DFT results

crystal & space group & system & functional & remark & m$_{e}$* [m_e] \\
\hline
Ti4PdPt3Ge4 & P-43m & - & WC & - & 0.54 \\
Y$_{2}$HfGeO$_{7}$ & Cm & at p = 5 GPa & r2SCAN+rVV10 & - & 0.60 \\
PbCdSSe & R3m & (0001) in-plane biaxial strain of +3% & r2SCAN+rVV10 & - & 0.25 \\
thortveitite (Sc$_{2}$Si$_{2}$O$_{7}$) & - & - & r2SCAN & - & 1.96 \\
Sb2O3 & P-3m1 & - & revTPSS & doubtful: the gap is so narrow that the bands may be inverted & 0.21 \\
Sc$_{2}$InAlN$_{4}$ & Pmmm & at p = 5 GPa & PBEsol & - & 0.26 \\
Al$_{2}$SeS & Pmn2$_{1}$ & - & r2SCAN & doubtful & 1.21 \\
Mg2CdZn3Se6 & P3m1 & +0.5% biaxial strain in the (11-20) plane & PBEsol & - & 0.11 \\
Sc3In2N5 & R-3m & at 8 GPa & PBE & - & 0.62 \\
proustite (Ag$_{3}$AsS$_{3}$) & - & +3% uniaxial deformation along [0001], cell otherwise fixed & PBEsol & - & 0.45 \\
Al$_{4}$PAs$_{3}$ & Cm & (001) in-plane biaxial strain of -1.5% & GLLB-SC & - & 0.35 \\
W$_{2}$SSe$_{3}$ & - & sheet & RPBE & doubtful & 0.44 \\
Mg$_{3}$Zn$_{2}$O$_{5}$ & C2/m & (001) in-plane biaxial strain of +1.6% & PBE+D4 & - & 0.26 \\
Bi$_{4}$S$_{3}$Te$_{3}$ & - & sheet, biaxially strained in plane by +0.8% & PBEsol & - & 0.12 \\
InAl4N5 & R-3m & -0.75% biaxial strain in the (0001) plane & mBJ & doubtful & 0.48 \\
Al$_{3}$P$_{2}$As & P3m1 & (0001) in-plane biaxial strain of +0.8% & SCAN & - & 0.33 \\
LaSc$_{3}$O$_{6}$ & P3m1 & fixed LaY$_{3}$O$_{6}$ cell & PBEsol & doubtful & 1.12 \\
TaNbO$_{5}$ & Pmn2$_{1}$ & +3% (001) biaxial strain, out-of-plane dimension fixed & LDA & - & 0.61 \\
Na$_{2}$ZnSiO$_{4}$ & C222$_{1}$ & - & PBEsol & - & 0.42 \\
SnSi$_{3}$C$_{4}$ & P$\bar{4}$3m & uniaxial strain ∥ [111]: -0.8% & PBEsol & - & 0.52 \\
Zn$_{2}$SiO$_{4}$ & I$\bar{4}$2d & +3.6% uniaxial deformation along [001], cell otherwise fixed & PBE & - & 0.32 \\
Al$_{3}$As$_{2}$Sb & P3m1 & (0001) in-plane biaxial strain of -0.5% & r2SCAN & - & 0.21 \\
Ge4SSe2Te & Pm & +3% uniaxial strain along [001] & PBEsol & - & 0.25 \\
KF & Fm-3m & - & optB88-vdW & - & 0.55 \\